Calculations on BaSrMgSb2 [Cmc2_1] with r²SCAN+rVV10 yield an average electron effective mass of 0.31 m_e.
With r²SCAN+rVV10, we obtain for C5H6N6 [P2/c] a C 2p PDOS per atom integrated over occupied states of 2.6, a barycentre of the filled part of the C 2p band referenced to the valence band edge Ev of -4.79 eV, a H 1s PDOS per atom integrated over occupied states of 0.7, a barycentre of the filled part of the H 1s band referenced to the valence band edge Ev of -5.65 eV, a N 2p PDOS per atom integrated over occupied states of 3.4 and a barycentre of the filled part of the N 2p band referenced to the valence band edge Ev of -3.41 eV.
With r2SCAN meta-GGA, we obtain for Li2BaZn2Si2 [R-3m] a reflection dip wavelength λ_dip of 650 nm and a dip reflectance of 33 %.
Calculations on C14H8Br2F2O2 [P2_1/c] with r²SCAN+rVV10 yield a heat of formation of -0.19 eV atom⁻¹.
Calculations on C4H4Li2O6 [C222_1] with r²SCAN+rVV10 yield a heat of formation of -1.17 eV atom⁻¹.
With r²SCAN+U, we obtain for TlCoGaO4 [Imma] a mean atomic volume of 12.0 Å^3/atom.
Calculations on Mg3Zn2Ga3 [Cmcm] with r2SCAN meta-GGA yield a bandwidth of hyperbolic dispersion of 0.00 eV and a mean ε2 over 800–2500 nm (interband only, no Drude term) of 56.
With r²SCAN+U, we obtain for Mn2TiO4 [P4_322] a Mn 3d PDOS per atom integrated over occupied states of 5.2, a barycentre of the filled part of the Mn 3d band referenced to the valence band edge Ev of -2.85 eV, a Ti 3d PDOS per atom integrated over occupied states of 1.9, a barycentre of the filled part of the Ti 3d band referenced to the valence band edge Ev of -4.87 eV, an O 2p PDOS per atom integrated over occupied states of 5.1 and a barycentre of the filled part of the O 2p band referenced to the valence band edge Ev of -4.21 eV.